Computed values

Q: What does MS0 give for K2RbH2F (space group I4/mmm) (remark: doubtful: it includes the strain energy of another functional's geometry)?
A: The formation enthalpy is -1.12 eV per atom.

Task: estimate the PBEsol result for TaTi4WRu6 (space group Imm2).
Answer: formation enthalpy -0.50 eV per atom

Q: What does r2SCAN+rVV10 give for the molybdenum vanadium platinum selenide MoVPt$_{2}$Se$_{8}$ (space group #3) (remark: doubtful)?
A: The formation enthalpy is -0.53 eV per atom.

Q: What does LAK give for Li6VSbO8 (space group P2) (remark: doubtful: it includes the strain energy of another functional's geometry)?
A: The formation enthalpy is -2.34 eV per atom.

Task: estimate the r2SCAN+rVV10 result for Y$_{2}$CN$_{2}$O$_{2}$ (space group #164).
Answer: formation enthalpy -2.47 eV per atom

Task: estimate the MS1 result for ZnSiSb2 (space group I-42d) (remark: doubtful: it includes the strain energy of another functional's geometry).
Answer: formation enthalpy 0.07 eV per atom

Q: What does HSE06 give for Mg$_{2}$Pt$_{5}$AsP (space group #99) (remark: doubtful: it includes the strain energy of another functional's geometry)?
A: The formation enthalpy is -0.73 eV per atom.

Q: What does r2SCAN+rVV10 give for L21 TaNi$_{2}$Ga?
A: The formation enthalpy is -0.38 eV per atom.